Simulation summary

formula; case; theory; remark; result
initially bare Si(100), with buckled dimers (p(2×2)), then modified (added Br: 13.5 per nm²); recoil ejection of SiBr3 from the surface, kick along the outward normal to the group SiBr3 as a whole, which has 1 Si-Si bond to the surface and whose Si lies 2.04 Å below the highest atom, 1.18 nm² cell at 0 K; r2SCAN+rVV10 on r2SCAN geometries; the same calculation in r2SCAN missed its lab check on differences between elements' cohesive energies; energy required to fully detach neutral SiBr3 without re-optimisation of either fragment 2.90 eV
AlMe2(OiPr) adsorbed on hydroxylated wurtzite ZnO(0001), with 5.6 bridging OH per nm²; coverage 0.92 per nm², intact; r2SCAN+rVV10; "not checked against measurements; the slab has an unscreened polarization field; counts from the monomer, though the vapour can be largely dimers; a bond of the surface opens"; E_slab+ads − E_slab − E_ads,free -3.08 eV
polar o-phase HfO2 (Pca21, No. 29) with S at an anion-site fraction of 1.56%; stress-free, Hf32O63S cell; r2SCAN meta-GGA; not checked against measurements; calculated band gap (counting any defect levels) 4.06 eV
C-type Y2O3; defect pair of an aluminum-on-yttrium substitution and a nitrogen-on-oxygen substitution, in its lowest form at each charge; HSE06 hybrid DFT; "the supercell may bias an open shell's anisotropy; not checked against measurements"; "thermodynamic transition level ε(+2/0) relative to the valence band maximum at a hydrostatic volumetric strain of -1.5% 2.239 eV; thermodynamic transition level ε(+2/0) relative to the valence band maximum at a hydrostatic volumetric strain of +1.5% 2.332 eV; E_v-referenced +2/0 charge-state transition energy at -2% biaxial strain in the (001) plane, most favourable orientation 2.204 eV; E_v-referenced +2/0 charge-state transition energy at +2% biaxial strain in the (001) plane, most favourable orientation 2.307 eV; (+2/0) charge transition level above the VBM at -1% strain under uniaxial stress along [110], most favorable defect orientation 2.297 eV; (+2/0) charge transition level above the VBM at +1% strain under uniaxial stress along [110], most favorable defect orientation 2.309 eV"
amorphous In-Ga oxide (In:Ga = 1:1); "O atom (bonded to 3 In and 1 Ga; 3.10 Å from the defect) at an O vacancy with one H 3.0 Å away (charge +1; as H on metal; the missing O was bonded to 2 In and 2 Ga; the metals nearest to the vacant site are In at 2.2 Å, Ga at 2.4 Å, Ga at 2.4 Å, In at 2.8 Å and Ga at 3.4 Å)"; HSE06 on r2SCAN geometries; "such values missed their lab check; a learned potential made the glass"; nuclear quadrupole coupling constant C_Q of ¹⁷O -3.11 MHz
gas-phase oxidative addition IrCp + CH3OH → IrH(CH3O)Cp; -; ωB97M-V//ωB97X-D3(BJ); "this method missed its lab check on transition metals' reaction enthalpies; strong spin-orbit coupling is left out"; "Δ_rH(298 K) -265.9 kJ/mol; Gibbs free energy change for the reaction at 100 °C and 1 bar -194.0 kJ/mol; Gibbs free energy change for the reaction at 200 °C and 1 bar -174.3 kJ/mol; Gibbs free energy change for the reaction at 300 °C and 1 bar -154.8 kJ/mol; Gibbs free energy change for the reaction at 400 °C and 1 bar -135.4 kJ/mol"
inward transport of oxygen atoms at the (111)-oriented palladium surface; the most weakly bound atom of an adsorbed layer of 10.1 O atoms/nm² (6 per cell), with the others left on the surface, from its most stable site up to 2.15 Å deep to that 2.15 to 4.3 Å deep; BEEF-vdW on rescaled rev-vdW-DF2 geometries; "not checked against measurements; a host atom moved far off its site; metastable, as a structure with a displaced host atom lies lower; the saddle leads to a state with another adatom moved; not the effective barrier, as the route passes a lower minimum that would trap the atom"; saddle-point energy relative to the initial site, ZPE not included 1.17 eV
AlN; defect pair of a beryllium-on-aluminum substitution and a calcium-on-aluminum substitution, charge -1, spin 1/2, about C1 symmetry, nucleus: Ca with 5 N at 2.18 to 2.92 Å, part of the defect, 2.21 Å from the atom with the most spin; DD-PBE0 on HSE06 geometries; the isotropic part lacks core polarization; "⁴³Ca Fermi-contact hyperfine constant -25.1 MHz; anisotropic ⁴³Ca hyperfine constant b (A∥ = a + 2b) -7.76 MHz"
hafnon (HfSiO4); defect pair of a fluorine-on-oxygen substitution and an oxygen-site vacancy, charge -2, spin 1/2, about Cs symmetry, nucleus: Si with 4 O at 1.64 to 1.70 Å, 2.74 Å from the atom with the most spin; r2SCAN on HSE06 geometries; the isotropic part lacks core polarization; "²⁹Si isotropic hyperfine coupling constant 6.84 MHz; anisotropic part b of the silicon-29 hyperfine interaction (where A∥ = a + 2b) 0.66 MHz"
the gas-phase protolysis Ir(CH2CHCHCH2)Cp + HCl → Ir(CH2CHCHCH2)Cl + CpH; -; PW6B95-D3(BJ)//ωB97X-D3(BJ); the same calculation in ωB97M-V missed its lab check on transition metals' reaction enthalpies; Δ_rH(298 K) 109.0 kJ/mol
the gas-phase reaction [ZnMeF]2 → 2 ZnMeF; -; a collision-limit estimate on PBE0-D3(BJ); not checked against measurements; "upper-bound log10 k(p→∞) at 200 °C, with k in s⁻¹ 4.9; upper-bound log10 k(p→∞) at 300 °C, with k in s⁻¹ 7.0; upper-bound log10 k(p→∞) at 400 °C, with k in s⁻¹ 8.5"
GaAs; defect pair of an oxygen-on-arsenic substitution and a tellurium-on-arsenic substitution, charge +1, spin 1/2, about C1 symmetry, nucleus: Te with 4 Ga at 2.67 to 2.74 Å, part of the defect, 4.58 Å from the atom with the most spin; DD-PBE0 on HSE06 geometries; "this charge is never the stable one; the isotropic part lacks core polarization"; "isotropic ¹²⁵Te hyperfine coupling a -1.83 MHz; anisotropic ¹²⁵Te hyperfine constant b (A∥ = a + 2b) -10.0 MHz"